Simulation summary

r2SCAN meta-GGA predicts that V_I^0 (site 2 of 5) in Cs2Hg3I8 (Cm) (supercell of 26 atoms) has a calculated widest gap in the density of states around EF of 0.929 eV and a calculated HOMO-LUMO gap of 0.591 eV.
DFT (PBEsol) gives Co_Ni (site 2 of 6) in Ni6Au2Cu2In5 (P3m1) (substitution level 1/18) a substitution energy E_sub of 0.65 eV.
DFT-LDA gives the (10-10) Y3ZnGa3Ge2 surface (P-62m) (thickness t = 6.1 Å) an electron work function of 3.30 eV.
HSE06 hybrid DFT predicts that the (11-20) MgPbS2 surface (R-3m) (thickness t = 9.7 Å) has a surface formation energy of 0.55 J/m².
DFT (PBEsol) predicts that the (0 0 1) CaCu2In surface (Pmma) (thickness t = 7.2 Å) has a DOS within ~0.2 eV of EF of 0.693 states/eV per atom.
mBEEF gives the (1 1 0) ScTi2Ru3 surface (P4/mmm) (thickness t = 8.7 Å) an electron work function of 4.36 eV.
BEEF-vdW predicts that the (0 1 0) In4AsSb3 surface (C2/m) (thickness t = 10.4 Å) (remark: doubtful: it includes the strain energy of another functional's geometry) has a surface formation energy of 0.38 J/m².
r2SCAN meta-GGA gives the (0 0 1) Pt2Cu surface (Cmcm) (thickness t = 9.7 Å) an average distance from each atom to its closest neighbor of 2.659 Å, a distance between the top and bottom atomic planes of the slab of 7.683 Å and a shortest interatomic distance of 2.629 Å.
r2SCAN+D3(BJ)-ATM predicts that Hf2CN4 (P-3m1) has a mean atomic volume of 12.2 A^3/atom.
HISS gives the (0 1 0) Li4CuNCl2 surface (Immm) (thickness t = 14.7 Å) a calculated band gap Eg of 1.11 eV.
Experiment gives undoped MgSe (zinc blende, F-43m) a band gap of 4.05 eV (300 K). r2SCAN meta-GGA predicts that Hf substituting for Mg in zinc-blende MgSe (F-43m) (1 in 27) (remark: doubtful: the moment doesn't fit the electron count, so bands are partly filled on this k-mesh) has a calculated widest gap in the density of states around EF of 3.184 eV and a calculated HOMO-LUMO gap of 0.000 eV.
r2SCAN meta-GGA predicts that the (1 0 1) Sc5Ir4In surface (P4/mmm) (thickness t = 9.2 Å) has a surface formation energy of 2.05 J/m².
r2SCAN+SOC gives the (001) surface of CuPSe (Pnma) (8.0 Å film) a DOS within ~0.2 eV of EF of 0.554 states/eV per atom.
DFT (PBEsol) predicts that Cu4ZrS4 (I-42m) has a ΘD (elastic) of 349.6 K.
HSE06 hybrid DFT predicts that the (0 1 0) WAs2 surface (Cmc2_1) (thickness t = 11.7 Å) has a DOS within ~0.2 eV of EF of 0.236 states/eV per atom.
sX-LDA gives Ga2SSeTe (Cc) a calculated direct band gap of 2.162 eV.
r2SCAN meta-GGA gives L12 Ni3Ge a DOS within ~0.4 eV of EF of 0.649 states/eV per atom.
PET-OMat-S (machine-learned potential) predicts that Ga_As^0 in Pt5GaAs (P4/mmm) (28-atom simulation cell, with respect to the elemental phases) has an E_f of -0.46 eV.
r2SCAN meta-GGA gives Sr3AlO (Pm-3m) a mean atomic volume of 27.6 A^3/atom.
r2SCAN meta-GGA gives the (1 1 0) Sc4AuGa3 surface (P4/mmm) (thickness t = 11.8 Å) a DOS within ~0.2 eV of EF of 0.704 states/eV per atom.
DFT (PBEsol) predicts that Fe_Ge in AgGeSiP3 (Cm) (16.7% Fe-doped) has a DOS within ~0.4 eV of EF of 0.205 states/eV per atom, a spin polarisation near the Fermi level of -1.94 %, a net spin magnetisation per cell of 1.149 μB and a highest spin moment of any atom of 0.800 μB.
GW (G0W0 from r2SCAN) predicts that Rb2ReCl6 (Fm-3m) (remark: not the ground state) has a calculated band gap Eg of 3.94 eV.
OFR2 gives Zr7TaAu2C4As2 (P3m1) (middle dopant pair) a DOS within ~0.4 eV of EF of 0.503 states/eV per atom.
DFT (PBEsol) predicts that the (1 1 0) Ti2PdCu2 surface (P4/nmm) (thickness t = 9.0 Å) has a surface formation energy of 1.88 J/m².